{"formula": "B-Ta2O5", "xc": "r²SCAN", "total (electronic + ionic) dielectric constant": 32.2, "experimental value": "Ta2O5 (phase not stated): static permittivity = 25 (bulk material)"}
{"formula": "ordered CaTe0.2Se0.8", "sg": "I4/m, tetragonal", "case": "evaluated at temperature T = 300 K", "xc": "r2SCAN+rVV10", "κ_lat (a axis) [W/m·K]": 7.8, "lattice thermal conductivity along the b axis [W/m·K]": 7.8, "c-axis lattice thermal conductivity [W/m·K]": 9.1}